Calculated properties

Al2Ga2Ba in P4/nmm, tetragonal was studied in r2SCAN, where its ε′(633 nm) equals 7.4 and its imaginary part of the dielectric function at 633 nm equals 28.

Within r2SCAN, RhSr2 in Fm-3m, cubic is found to have an ε′(633 nm) of -4.4 and an imaginary part of the dielectric function at 633 nm of 15.

Within r2SCAN, PdCaBN in P4/nmm, tetragonal is found to have an ε′(633 nm) of 7.0 and an imaginary part of the dielectric function at 633 nm of 5.3.

FePtO4 in I41md was studied in r²SCAN+U, where its ε′(633 nm) equals 6.3 and its imaginary part of the dielectric function at 633 nm equals 2.6.

Within r2SCAN, Au4CaGe in Pmma, orthorhombic is found to have an ε′(633 nm) of -2.7 and an imaginary part of the dielectric function at 633 nm of 18.

Within r2SCAN, Hf3Au4 in I4/mmm is found to have an ε′(633 nm) of 8.4 and an imaginary part of the dielectric function at 633 nm of 19.

AlSc2N in P6_3/mmc, hexagonal was studied in r2SCAN, where its ε′(633 nm) equals 3.6 and its imaginary part of the dielectric function at 633 nm equals 11.

SnFeSr2O6 in P4/mmm, tetragonal was studied in r²SCAN+U, where its ε′(633 nm) equals 4.6 and its imaginary part of the dielectric function at 633 nm equals 2.9.